First-principles data

When Ag3Au3Sn2 in C2/m, no. 12 is calculated with r2SCAN, the volume is 19 Å³ per atom.